lithium iridium oxide (Li<sub>3</sub>IrO<sub>4</sub>) (P-1, triclinic)
functional: LAK
theoretical largest gap near E<sub>F</sub>: 1.303 eV
theoretical energy of the lowest unoccupied state relative to the highest occupied state: 1.152 eV

6H-Ta<sub>2</sub>Ba<sub>4</sub>O<sub>9</sub> (P6<sub>3</sub>/m, hexagonal), Cd dopant on a Ta site (CdTa), 1 out of 4
functional: BLYP
theoretical largest gap near E<sub>F</sub>: 3.330 eV
theoretical energy of the lowest unoccupied state relative to the highest occupied state: 0.000 eV

indium gallium arsenide (InGa<sub>6</sub>As<sub>7</sub>) (R3, rhombohedral), neutral Ga vacancy (VGa) (site 2 of 2), supercell of 28 atoms
functional: DFT (PBEsol)
theoretical largest gap near E<sub>F</sub>: 0.272 eV
theoretical energy of the lowest unoccupied state relative to the highest occupied state: 0.000 eV

actinium platinum iodide (AcPtI), Br dopant on an I site (BrI) in a sheet, doped with 25% bromine
functional: hybrid DFT (HSE06)
theoretical largest gap near E<sub>F</sub>: 0.965 eV
theoretical energy of the lowest unoccupied state relative to the highest occupied state: 0.965 eV

MnSb<sub>4</sub>Se<sub>7</sub> (C2/m, monoclinic), neutral Sb vacancy (VSb) (6-fold site), supercell of 36 atoms
functional: DFT (r2SCAN)
remark: not the ground state; doubtful: the moment doesn't fit the electron count, so bands are partly filled on this k-mesh
theoretical largest gap near E<sub>F</sub>: 0.736 eV
theoretical energy of the lowest unoccupied state relative to the highest occupied state: 0.000 eV

Zn3STe2 (C222), Ag substituting for Zn (next to 4 Te), 1 in 12
functional: hybrid DFT (HSE06)
theoretical largest gap near E<sub>F</sub>: 0.611 eV
theoretical energy of the lowest unoccupied state relative to the highest occupied state: 0.000 eV

Hf<sub>5</sub>S<sub>8</sub>Se<sub>2</sub>, neutral Se vacancy (VSe) in a sheet, supercell of 30 atoms
functional: DFT (r2SCAN)
remark: doubtful: the moment doesn't fit the electron count, so bands are partly filled on this k-mesh
theoretical largest gap near E<sub>F</sub>: 1.455 eV
theoretical energy of the lowest unoccupied state relative to the highest occupied state: 0.000 eV

Sc4H11F (Cm), neutral O interstitial, 32-atom cell
functional: r2SCANh
theoretical largest gap near E<sub>F</sub>: 1.138 eV
theoretical energy of the lowest unoccupied state relative to the highest occupied state: 1.138 eV

GaAl7P8 (P-42m), neutral P vacancy (next to 3 Al and 1 Ga), 64-atom cell
functional: DFT (PBEsol)
theoretical largest gap near E<sub>F</sub>: 1.080 eV
theoretical energy of the lowest unoccupied state relative to the highest occupied state: 0.000 eV

calcium titanium oxide (CaTiO<sub>3</sub>) (Imma, orthorhombic), neutral O vacancy (VO) (4-fold site), supercell of 40 atoms
functional: hybrid DFT (HSE06)
remark: doubtful: the moment doesn't fit the electron count, so bands are partly filled on this k-mesh
theoretical largest gap near E<sub>F</sub>: 2.532 eV
theoretical energy of the lowest unoccupied state relative to the highest occupied state: 0.000 eV
total magnetization of the cell: 1.5 μ_B
max. atomic spin moment m<sub>s</sub>: 0.207 μ_B
experimental value: undoped CaTiO3 (perovskite): band gap 3.5 eV (approximate value)

2H-SnS<sub>2</sub> (P-3m1, trigonal), Li dopant on a Sn site (LiSn), doped with 16.7% lithium
functional: TASK
theoretical largest gap near E<sub>F</sub>: 1.125 eV
theoretical energy of the lowest unoccupied state relative to the highest occupied state: 0.000 eV
experimental value: SnS2 (P-3m1): band gap 2.22 eV (single crystal, n-type, grown by chlorine vapor transport)

RhAsP (P1)
functional: B3PW91
theoretical largest gap near E<sub>F</sub>: 1.265 eV
theoretical energy of the lowest unoccupied state relative to the highest occupied state: 1.265 eV

MgS<sub>2</sub>O<sub>7</sub> (P-1, triclinic), Se dopant on a S site (SeS) (4-fold site), 1 out of 8
functional: r2SCAN+rVV10
theoretical largest gap near E<sub>F</sub>: 4.966 eV
theoretical energy of the lowest unoccupied state relative to the highest occupied state: 4.966 eV

K2NaMnCl6 (I4/m)
functional: GW (G0W0 from r2SCAN)
remark: doubtful
theoretical largest gap near E<sub>F</sub>: 2.876 eV

Ga7Te10 (R32)
functional: HSE06@PBE
theoretical largest gap near E<sub>F</sub>: 1.597 eV
theoretical energy of the lowest unoccupied state relative to the highest occupied state: 1.597 eV

zinc molybdenum oxide (Zn<sub>3</sub>Mo<sub>2</sub>O<sub>9</sub>) (P2<sub>1</sub>/m, monoclinic), W dopant on a Mo site (WMo) (site 1 of 2), 1 out of 4
functional: SCAN0
theoretical largest gap near E<sub>F</sub>: 5.478 eV
theoretical energy of the lowest unoccupied state relative to the highest occupied state: 5.478 eV

Ga<sub>2</sub>CuAsSe<sub>2</sub> (I-4m2, tetragonal), Br dopant on a Se site (BrSe), 1 out of 10
functional: hybrid DFT (HSE06)
theoretical largest gap near E<sub>F</sub>: 0.759 eV
theoretical energy of the lowest unoccupied state relative to the highest occupied state: 0.000 eV

scandium gallium aluminum nitride (ScGaAlN<sub>3</sub>) (P3m1, trigonal)
functional: B3LYP
theoretical largest gap near E<sub>F</sub>: 2.955 eV
theoretical energy of the lowest unoccupied state relative to the highest occupied state: 2.955 eV

SrBaGeO<sub>4</sub> (P2<sub>1</sub>/m, monoclinic), La dopant on a Ba site (LaBa), doped with 12.5% lanthanum
functional: r2SCAN+D3(BJ)-ATM
theoretical largest gap near E<sub>F</sub>: 4.391 eV
theoretical energy of the lowest unoccupied state relative to the highest occupied state: 0.000 eV

cubic CdTe
functional: sX-LDA
theoretical largest gap near E<sub>F</sub>: 1.301 eV
theoretical energy of the lowest unoccupied state relative to the highest occupied state: 1.301 eV
experimental value: band gap 1.44 eV (β, 300 K)

Cd<sub>3</sub>Mg<sub>2</sub>S<sub>4</sub>Te (I-4m2, tetragonal), Au dopant on a Cd site (AuCd) (next to 4 S), 1 out of 15
functional: MS0
theoretical largest gap near E<sub>F</sub>: 1.420 eV
theoretical energy of the lowest unoccupied state relative to the highest occupied state: 0.000 eV

Na2LiRhCl6 (R3), neutral Rh interstitial, 30-atom cell
functional: DD-RSH-CAM
theoretical largest gap near E<sub>F</sub>: 3.947 eV
theoretical energy of the lowest unoccupied state relative to the highest occupied state: 3.947 eV
total magnetization of the cell: 1 μ_B
max. atomic spin moment m<sub>s</sub>: 1.700 μ_B

orthorhombic SnCdSCl2 (Cmcm), oxygen replacing chlorine, sublattice concentration 1/12
functional: DFT-LDA
theoretical largest gap near E<sub>F</sub>: 1.502 eV
theoretical energy of the lowest unoccupied state relative to the highest occupied state: 0.258 eV
experimental value: undoped SnCdSCl2 (orthorhombic): band gap 2.87 eV

KH<sub>3</sub>Cu<sub>2</sub>Se<sub>2</sub>O<sub>10</sub> (C2/m, monoclinic), neutral H vacancy (VH) (2-fold site), supercell of 36 atoms
functional: hybrid DFT (HSE06)
remark: doubtful
theoretical largest gap near E<sub>F</sub>: 2.841 eV
total magnetization of the cell: 3 μ_B